Simulation summary

Ga3AsSb2 (Cm), neutral Ga vacancy (next to 1 As and 3 Sb), 30-atom cell
functional: HSE06 hybrid DFT
net magnetic moment of the simulation cell (spin only): 1 Bohr magnetons
largest on-site spin moment: 0.154 Bohr magnetons

K2PdCl6 (Fm-3m), S substituting for Cl, 16.7% S
functional: revPBE
net magnetic moment of the simulation cell (spin only): 1 Bohr magnetons
largest on-site spin moment: 0.519 Bohr magnetons

tetragonal ZrTiO4 (I-4m2), niobium dopant on a titanium site, biaxial ε∥ = -1% on (001), doping level 1/5
functional: GGA-PBEsol
remark: doubtful
net magnetic moment of the simulation cell (spin only): 0.111 Bohr magnetons
largest on-site spin moment: 0.018 Bohr magnetons

rhombohedral Mg2TiGeO6 (R3), neutral titanium self-interstitial, 40-atom host supercell
functional: DFT-LDA
net magnetic moment of the simulation cell (spin only): 2 Bohr magnetons
largest on-site spin moment: 0.460 Bohr magnetons

trigonal GeBi2Sb2S7 (P3m1), neutral interstitial hydrogen atom, 36-atom host supercell
functional: vdW-DF-C09
remark: doubtful
net magnetic moment of the simulation cell (spin only): 0.001 Bohr magnetons
largest on-site spin moment: 0.000 Bohr magnetons

cubic Tl2SiF6 (Fm-3m), neutral fluorine monovacancy, 36-atom host supercell
functional: r2SCAN+rVV10
net magnetic moment of the simulation cell (spin only): 1 Bohr magnetons
largest on-site spin moment: 0.060 Bohr magnetons

orthorhombic CaMgAsBr (Pmm2), neutral arsenic monovacancy, 32-atom host supercell
functional: DFT-LDA
remark: doubtful: a missing or small moment may come from starting with too little spin, or none
net magnetic moment of the simulation cell (spin only): 0.000 Bohr magnetons
largest on-site spin moment: 0.000 Bohr magnetons

CaMgSi2O6 diopside, bismuth dopant on a magnesium site, sublattice concentration 1/4
functional: PBE+D3
net magnetic moment of the simulation cell (spin only): 1 Bohr magnetons
largest on-site spin moment: 0.883 Bohr magnetons